Computed values

LaCu₄In (F4̄3m); vdW-DF-cx (remark: doubtful: it includes the strain energy of another functional's geometry); formation energy -0.23 eV/atom
ScPt3Ga3 (R-3), (10-11) surface, 11.0 Å film; hybrid DFT (HSE06) (remark: doubtful: it includes the strain energy of another functional's geometry); surface energy 1.39 J/m2
MnFeCo₂Ni₄ (P4/mmm), Ag on the Co site (next to 4 Mn and 8 Ni), 1 of 8 replaced; AM05; density of states within about 0.4 eV of the Fermi level 1.035 states/eV per atom; spin polarisation near the Fermi level -28.13 %; net spin moment of the cell 44.46 μB; largest spin moment on one atom 3.180 μB
Cu₂Sb₃ (101̄1) (R3̄c), 11.2 Å thin film; DFT (PBEsol); surface energy 0.66 J/m2
VNiP (P6̄2m), Fe on the Ni site, 1 of 9 replaced; OFR2 (remark: doubtful: it includes the strain energy of another functional's geometry); substitution energy 0.11 eV
LaYAgZn (P4mm); DFT (PBEsol); bulk modulus 62 GPa
fluorite NpO₂ (110), 7.5 Å thin film; DFT (r2SCAN) (remark: doubtful: it includes the strain energy of another functional's geometry); surface energy 1.32 J/m2
Zr₃S₂Se₄ (C2/m), 2D sheet, 2L; r2SCAN+D3(BJ); mean distance to the nearest neighbour 2.611 Å; height between the outermost atoms 9.326 Å; mean spacing of the layers 6.121 Å
Ti2NbRh3 (P4/mmm), neutral Rh-on-Ti antisite, 24-atom cell; optB86b-vdW; density of states within about 0.4 eV of the Fermi level 0.868 states/eV per atom
MgLa₂Rh₄Si₃ (P4̄m2), neutral Si monovacancy (5-fold site), supercell of 30 atoms; vdW-DF; density of states within about 0.4 eV of the Fermi level 0.556 states/eV per atom
ordered Ta₀.₆₂₅Nb₀.₃₇₅C (R3̄m); PET-OMat-S (machine-learned potential); elastic constant C44 209.8 GPa; Poisson's ratio (Hill average) 0.258
NiGa₄Al (I4/mcm), In on the Ga site, 1 of 16 replaced; DFT (PBEsol); substitution energy 0.47 eV
Pt3AgGa2 (P4/mmm), (110) surface, 6.1 Å film; DFT (r2SCAN); work function 4.82 eV
CdZn₃S₃Te (P3m1), Al on the Cd site (next to 1 S and 3 Te), 1 of 6 replaced; r2SCAN+SOC (remark: doubtful: it includes the strain energy of another functional's geometry); substitution energy 0.48 eV
Cd₃Hg₂Se₂Te₃ (Cm), neutral Te monovacancy (next to 4 Cd), 30 atoms per supercell, pure elements as reference; MS-B86bl (remark: doubtful: it includes the strain energy of another functional's geometry); formation energy 2.35 eV
layered LiNbO₂, Mg on the Li site, 1 of 8 replaced; hybrid DFT (HSE06); theoretical widest gap near the Fermi level 2.339 eV; theoretical gap between filled and empty levels 0.000 eV
Hf₂CoSn (010) (P2₁/m), 7.2 Å thin film; DFT (r2SCAN); theoretical band gap 0.00 eV
TaNbCrFe (P4mm); DFT (PBEsol); lowest optical phonon at the zone centre (negative if imaginary) 100.5 cm⁻¹
Ti₅Ru₄Al (101) (P4/mmm), 12.0 Å thin film; hybrid DFT (HSE06); density of states within about 0.2 eV of the Fermi level 0.414 states/eV per atom
InGa₅Te₄S₂ (Cm); PET-OMAD-S+D3(BJ) (machine-learned potential); formation energy -0.36 eV/atom
ordered In₀.₈Al₀.₂N (010) (Cm), 6.9 Å thin film; HISS; theoretical smallest direct gap 2.179 eV
Nb4AuZnC2 (P-6m2), neutral C interstitial, 32-atom cell; rev-vdW-DF2; density of states within about 0.4 eV of the Fermi level 0.443 states/eV per atom
RbMgSb (P4/nmm), (100) surface, 17.0 Å film; HSEsol+SOC (remark: doubtful: it includes the strain energy of another functional's geometry); surface energy 0.45 J/m2
Fe2Co (P-3m1); BEEF-vdW; density of states within about 0.4 eV of the Fermi level 0.737 states/eV per atom; spin polarisation near the Fermi level -47.12 %; largest spin moment on one atom 2.549 μB
GeS (Imma); SCAN; theoretical band gap 0.21 eV; vs experimental value: GeS (phase not stated): band gap 1.65 eV (indirect, bulk)
β-W, substitutional Mg (12-fold site), 1 of 32 replaced; hybrid DFT (HSE06); density of states within about 0.4 eV of the Fermi level 0.343 states/eV per atom
PdTl2Cl6 (Fm-3m); MACE-MPA-0 (machine-learned potential) (remark: without LO-TO splitting); highest zone-center phonon frequency 309 cm-1
HgRhF₆ (R3̄); DFT (PBEsol); density of states within about 0.4 eV of the Fermi level 0.593 states/eV per atom; spin polarisation near the Fermi level -56.55 %; largest spin moment on one atom 0.570 μB
D019 Fe3Ge (P63/mmc), Li substituting for Ge, 1 in 6; DFT (r2SCAN); substitution energy 0.89 eV
La₈Bi₂Sb₃AsTe₂ (P1̄); PET-OMat-S (machine-learned potential); bulk modulus 52 GPa
Pd2NiSb6 (P-31m), (10-10) surface, 17.2 Å film; hybrid DFT (HSE06); density of states within about 0.2 eV of the Fermi level 0.426 states/eV per atom
U₂PN₂ (101̄1) (P3̄m1), 11.6 Å thin film; DFT-LDA; spin polarisation near the Fermi level 41.93 %; largest spin moment on one atom 1.029 μB